DFT results

- lone Mo adatom on stepped Pt(111) at the B step (triangular microfacet): PBEsol (remark: the adatom is metastable, as it's lower once it enters or rearranges the surface) distance to the nearest Pt atom (at the step's foot) 2.49 Å, Bader charge (at the step's foot) 1.05 e, magnitude of its Hirshfeld spin moment (at the step's foot) 0.00 μB